Calculated properties

DD-PBE0 on HSE06 geometries run on sapphire (Al₂O₃), vacancy–gallium defect pair (V_Al–Ga_Al), charge -2, spin 1/2, about C1 symmetry, nucleus: O with 3 Al at 1.77 to 1.85 Å, 2.71 Å from the atom with the most spin finished: isotropic ¹⁷O HFCC = -4.76 MHz, A_dip(¹⁷O) (A∥ = A_iso + 2A_dip) = -3.85 MHz, ¹⁷O quadrupolar coupling constant C_Q = 3.93 MHz, local spin population from Voronoi analysis = 0.019 electrons